First-principles data

Task: estimate the r2SCAN result for a Si dangling bond (backed by three O) with B in place of the Si near the interface of nitrided SiO2 on Si(001) (5.9 Å into the amorphous SiO2 from interface 1) (remark: one site in one model; not checked against measurements).
Answer: passivation reaction energy (negative if exothermic) exchanging atoms with α-rhombohedral B and Si (Fermi level at mid-gap of Si) -1.06 eV